| formula | symmetry | case | theory | result |
|---|---|---|---|---|
| monoclinic WVGe₄ | C2/m | (110) surface plane, 12.2 Å thick film | GGA-PBEsol | D(E) averaged from about 0.2 eV below to about 0.2 eV above E_F 0.570 states/eV per atom |
| monoclinic Cu₃Zn₅Au₃ | Cm | - | HSE | volume per atom 14.5 Å³ per atom |